When the (010) facet of Zr3SnO8 (zirconium tin oxide) (P-1, #2) is calculated with DFT-r2SCAN, the surface energy is 1.30 J/m². We ran DFT-r2SCAN on the (30-31) facet of intermetallic BaAg3Cd2 (P6/mmm, #191) and found that its surface energy is 0.69 J/m². When the (001) facet of Ba3Ti2O7 (barium titanium oxide) (I4/mmm, #139) is calculated with r2SCAN+rVV10, the surface energy is 0.56 J/m². When the (101) facet of intermetallic CaBi2 (Cmcm, #63) is calculated with r2SCAN+rVV10, the surface energy is 0.66 J/m². When the (100) surface of HfSi2O6 (C2/c) is calculated with DFT-r2SCAN, the surface energy is 1.43 J/m². When the (118) facet of intermetallic ScPt2In7 (I4/mmm, #139) is calculated with DFT-r2SCAN (remark: perhaps lowered by a distortion), the surface energy is 0.89 J/m². When the (112) facet of intermetallic BaAg2In2 (Pnma, #62) is calculated with DFT-r2SCAN, the surface energy is 0.70 J/m². We ran DFT-r2SCAN on the (010) surface of Li2Cr2O7 (C2/c) (no spin) and found that its surface energy is 0.29 J/m². We ran DFT-r2SCAN on the (107) facet of intermetallic Ta3Ni2 (I4/mmm, #139) (no spin) and found that its surface energy is 2.76 J/m². We ran r2SCAN+rVV10 on the (10-1) surface of Sr2SiS4 (P21/m) and found that its surface energy is 0.43 J/m². When the (001) facet of NaYS4 (sodium yttrium sulfide) (P4/nbm, #125) is calculated with r2SCAN+rVV10 (remark: may be polar), the surface energy is 1.03 J/m². When the (131) facet of intermetallic TiMoTc (Cmcm, #63) is calculated with r2SCAN+rVV10, the surface energy is 3.20 J/m². When the (001) facet of Ca7Cu16MoS16 (calcium copper molybdenum sulfide) (C2/m, #12) is calculated with DFT-r2SCAN, the surface energy is 0.41 J/m². When the (0001) facet of Sr2Bi2Te5 (strontium bismuth telluride) (P-3m1, #164) is calculated with r2SCAN+rVV10, the surface energy is 0.15 J/m². When the (111) facet of intermetallic Rh3Pb7 (Im-3m, #229) is calculated with DFT-r2SCAN, the surface energy is 0.51 J/m². We ran DFT-r2SCAN on the (110) facet of Sc5Te4 (scandium telluride) (I4/m, #87) and found that its surface energy is 0.41 J/m². When the (001) facet of Sr2V5O9 (strontium vanadium oxide) (P4/mmm, #123) is calculated with DFT-r2SCAN, the surface energy is 1.21 J/m². We ran r2SCAN+rVV10 on the (10-11) facet of La5Ge3N (P63/mcm, #193) (remark: perhaps lowered by a distortion) and found that its surface energy is 1.08 J/m². We ran DFT-r2SCAN on the (110) facet of half-Heusler YNiSb (no spin) and found that its surface energy is 1.36 J/m². We ran DFT-r2SCAN on the (001) facet of intermetallic V3Mn4Al (Pmmm, #47) and found that its surface energy is 1.98 J/m². When the (100) facet of spinel MgSc2Se4 (Fd-3m, #227) is calculated with r2SCAN+rVV10, the surface energy is 0.66 J/m². We ran DFT-r2SCAN on the (20-21) facet of intermetallic LuRhSn (P-62m, #189) and found that its surface energy is 1.36 J/m². We ran DFT-r2SCAN on the (110) surface of Cd4TeS3 (I-42m) and found that its surface energy is 0.39 J/m². When the (001) facet of intermetallic LiSr3Pd (Pnma, #62) is calculated with DFT-r2SCAN, the surface energy is 0.36 J/m².